Ra2Y(BO3)2Cl [P21/m] by r²SCAN => closest B–O contact distance 1.36 angstrom, closest Y–O contact distance 2.26 angstrom, closest Ra–O contact distance 2.72 angstrom, closest Ra–Cl contact distance 3.22 angstrom
tetragonal MnNi₁₂Zn₃ [P4/mmm] by r²SCAN => nearest-neighbour Ni–Ni distance 2.49 angstrom, closest Ni–Zn contact distance 2.49 angstrom, closest Mn–Ni contact distance 2.50 angstrom
orthorhombic Cl₂SiSr₃ [Immm] by r2SCAN+rVV10 => closest Sr–Si contact distance 3.04 angstrom, closest Sr–Cl contact distance 3.08 angstrom
monoclinic HLi₂MnO₈P₂ [P2₁] by r2SCAN+U => closest H–O contact distance 1.06 angstrom, closest P–O contact distance 1.51 angstrom, closest Mn–O contact distance 1.90 angstrom, closest Li–O contact distance 1.96 angstrom
Ni6ZnSb [P-6m2] by r²SCAN => nearest-neighbour Ni–Ni distance 2.45 angstrom, closest Ni–Zn contact distance 2.55 angstrom, closest Ni–Sb contact distance 2.57 angstrom
orthorhombic Fe₆NiPd₅ [Immm] by r²SCAN => closest Fe–Pd contact distance 2.59 angstrom, closest Fe–Ni contact distance 2.61 angstrom
Tm3Sb [P42/n] by r2SCAN+rVV10 => closest Tm–Sb contact distance 3.08 angstrom
rhombohedral CaCs₂F₁₂Zn₃ [R3̄m] by r²SCAN => closest Zn–F contact distance 1.91 angstrom, closest Ca–F contact distance 2.26 angstrom, closest Cs–F contact distance 3.10 angstrom
Zr3MnSi2 [Pnma] by r²SCAN => closest Mn–Si contact distance 2.45 angstrom, closest Zr–Mn contact distance 2.74 angstrom, closest Zr–Si contact distance 2.78 angstrom
V6AuSn [Amm2] by r²SCAN => nearest-neighbour V–V distance 2.52 angstrom, closest V–Au contact distance 2.70 angstrom, closest V–Sn contact distance 2.72 angstrom
SrCaHfTiO6 [F-43m] by r²SCAN => closest Ti–O contact distance 1.94 angstrom, closest Hf–O contact distance 2.05 angstrom, closest Ca–O contact distance 2.82 angstrom, closest Sr–O contact distance 2.82 angstrom
orthorhombic KMn₄O₁₂P₃ [Pnma] by r2SCAN+U => closest P–O contact distance 1.52 angstrom, closest Mn–O contact distance 2.06 angstrom, closest K–O contact distance 2.68 angstrom
Cr3Ti2O12 [Pbcn] by r2SCAN+U => closest Cr–O contact distance 1.63 angstrom, closest Ti–O contact distance 1.80 angstrom
tetragonal Hf₂NbZn [P4/mmm] by r²SCAN => closest Hf–Nb contact distance 2.91 angstrom, closest Hf–Zn contact distance 2.91 angstrom
monoclinic F₈Fr₂Zn₃ [C2/m] by r²SCAN => closest Zn–F contact distance 1.99 angstrom, closest Fr–F contact distance 2.88 angstrom
tetragonal CoGaMg₂Sr [P4/mmm] by r²SCAN => closest Co–Ga contact distance 2.34 angstrom, closest Mg–Co contact distance 2.45 angstrom, closest Sr–Mg contact distance 3.39 angstrom